Q: What does r2SCAN+rVV10 give for CaHf3TiSe8 (space group R-3m)?
A: The EFG Vzz (Ca) is -0.47 ×10²¹ V/m², the (Vxx − Vyy)/Vzz at the Ca site is 0.18, the absolute value of the nuclear quadrupole coupling constant of calcium is 0.467 MHz, the highest Ca NQR frequency is 0.100 MHz, the EFG Vzz (Hf) is -6.36 ×10²¹ V/m² and the (Vxx − Vyy)/Vzz at the Hf site is 0.02.